Computed values

compound  space group  case  theory  remark  result
Nb3Mn8In  P3m1  Ta substituting for Nb (next to 1 In, 12 Mn and 3 Nb), 1 in 9  DFT (r2SCAN)  doubtful  density of states within about 0.4 eV of the Fermi energy 0.917 states/eV per atom; near-E_F spin polarization 20.05 %; total spin magnetic moment of the cell 24.67 μB; highest spin moment of any atom 2.334 μB
BaAg2InSe4  I-42m  neutral In vacancy, 32-atom cell  r2SCAN+SOC  -  density of states within about 0.4 eV of the Fermi energy 0.389 states/eV per atom
Ge2 In1 Pd7  Fmmm, No. 69  -  vdW-DF  -  density of states within about 0.4 eV of the Fermi energy 0.306 states/eV per atom
Ga2 Ir4 Mg1 Sc1  P4/mmm, No. 123  Ir_Ga (q = 0) defect (site 1 of 2), calculated in a cell of 32 atoms  HISS  -  density of states within about 0.4 eV of the Fermi energy 0.177 states/eV per atom
Al8 Ga3 La3  Immm, No. 71  -  DFT (r2SCAN)  -  density of states within about 0.4 eV of the Fermi energy 0.318 states/eV per atom
Hf4 Pd1 Pt1  P4/mmm, No. 123  Zn_Pt defect, 1 in every 4 substituted  r2SCAN+SOC  -  density of states within about 0.4 eV of the Fermi energy 0.607 states/eV per atom
Co1 Cu1 In1 Sb1  Pmn2_1, No. 31  -  DFT-PBEsol  -  density of states within about 0.4 eV of the Fermi energy 0.533 states/eV per atom; arithmetic mean of the Voigt and Reuss shear moduli 48.09 GPa; isotropic Young's modulus in the Voigt–Reuss–Hill (VRH) scheme 127.0 GPa; ω_max(Γ) of the simulation cell 230.6 cm⁻¹; polycrystalline Poisson's ratio ν (Hill average) 0.320; longitudinal sound velocity v_l (polycrystalline) 4.463 km s⁻¹
A15 Mo3Sn  Pm-3n  As substituting for Sn, 25% As  BEEF-vdW  -  density of states within about 0.4 eV of the Fermi energy 0.587 states/eV per atom
Ge7 Sn5  P3, No. 143  P_Ge defect (next to 1 Ge and 3 Sn), 1 in every 21 substituted  DFT-PBEsol  -  density of states within about 0.4 eV of the Fermi energy 0.203 states/eV per atom
Au3 Cu1 Ga2  Pmmn, No. 59  -  DFT (r2SCAN)  -  density of states within about 0.4 eV of the Fermi energy 0.308 states/eV per atom
LaIr2Ga2  I4/mmm  Ge substituting for Ga, 1 in 10  SG4  -  density of states within about 0.4 eV of the Fermi energy 0.452 states/eV per atom
Al4Zr2C5  R-3m  Fe substituting for Al (site 2 of 2), 1 in 12  SG4  -  density of states within about 0.4 eV of the Fermi energy 0.179 states/eV per atom